DFT results

RhBa6Sb2 (P31m), neutral C in an interstitial position (C_i), 27-atom supercell, referenced to the pure elements; r²SCAN (remark: doubtful: it includes the strain energy of another functional's geometry); ΔEf 0.37 eV